DFT results

compound	symmetry	case	method	remark	result
MgPb₃SnSe₅	R3m, no. 160	-	DFT-LDA	-	ΔHf -0.6 eV/atom
Cu2AlGaI8	C2	-	hybrid DFT (HSE06)	-	average nearest-neighbor distance around Ga (CN = 4) 2.575 angstrom; average nearest-neighbor distance around Al (CN = 4) 2.556 angstrom
Hf₂TaW₂N₅	P3m1, no. 156	-	MACE-MPA-0 (machine-learned potential)	-	ΔHf -0.8 eV/atom
AuIrS₂	R3̄m, no. 166	same cell size and shape as AgIrS₂	optB88-vdW	-	calculated E_gap 0.8 eV
BaAgAuF₆	C2, no. 5	shear strain of +2.25% between the [001] and [010] directions	hybrid DFT (HSE06)	doubtful: the k-points may have missed a band edge, or a crossing of bands	calculated E_gap 2.7 eV
SrBeSbH	P3m1, no. 156	-1.5% axial strain in the [0001] direction	DFT (PBEsol)	-	total energy per atom referenced to zero strain 0.958 meV atom⁻¹; tension-positive uniaxial stress -1.072 GPa
NaLiZnGeSe₄	Pc, no. 7	-	hybrid DFT (HSE06)	-	volume 26 Å³ per atom
Sr2PdTeO6	C2/m	-	DFT (PBEsol)	-	low-frequency dielectric constant 13
Li₂AgZn	P4/mmm, no. 123	P = 6 GPa	LDA (VWN)	-	electronic density of states near the Fermi level (within about 0.2 eV) 0.298 states/eV per atom
Cu₂InGaTe₄	I4̄2m, no. 121	(001) in-plane biaxial strain of +1%	DFT (PBEsol)	without LO-TO splitting	ω_max(Γ) 210 cm⁻¹
CsBaCO₃F	P6̄m2, no. 187	-	DFT (r2SCAN)	without LO-TO splitting	ω_max(Γ) 1415 cm⁻¹
TaW5	Cmmm	-	HISS	-	calculated E_gap 0.0 eV
TiV₃CN₃	Pm3̄m, no. 221	-	rMS-RPBEl	-	ΔHf -0.9 eV/atom
Mg₃HfZr₅N₃	Cm, no. 8	-	PET-OMAD-S (machine-learned potential)	doubtful	E_mix (ref. MgZr₂N and MgHf₂N, both C2/m) -0.666 meV atom⁻¹
LaPdInGa2	I-4m2	-	DFT (r2SCAN)	-	ΔHf -0.7 eV/atom
HfWGaC	P-3m1	-	PET-OMAD-S (machine-learned potential)	-	bulk modulus B0 168 GPa